DFT results

At the r2SCAN molecular dynamics level, a recoiling O atom in InGaZnO4 (layered, Ga/Zn-ordered structure, axes b < a < c, bonded to 1 Ga and 3 In, 182-atom cell at 0 K, kicked about 3° off [001], 56° from pointing at a bonded neighbour, on a line that passes 1.7 Å from the O atom 4.5 Å ahead) shows a largest single-atom E_kin excluding the struck atom, following a recoil of 11.9 eV of 0.9 eV, a largest single-atom E_kin excluding the struck atom, following a recoil of 14.3 eV of 1.1 eV and a largest single-atom E_kin excluding the struck atom, following a recoil of 17.2 eV of 1.1 eV.
According to r2SCAN ΔSCF on r2SCAN+rVV10 geometries, an O atom (bonded to H and C, and to Zn of the surface; donating an H bond to O) of intact adsorbed hexafluoroacetylacetone (enol) on hydroxylated wurtzite ZnO(0001), with 5.6 bridging OH per nm² (coverage 0.92 per nm²) (remark: its lab check passed, but had no case like this; the slab has an unscreened polarization field; the slab's own field lowers the top's lines by roughly 0.2 eV against the substrate's; a bond of the surface opens) has an O 1s BE (vs. E_vac of the adsorbate-free surface, one-point calibration to experiment) of 535.98 eV, a ΔBE(O 1s) vs. the substrate peak of 2.71 eV and an O 1s initial-state shift vs. the substrate line of 1.55 eV.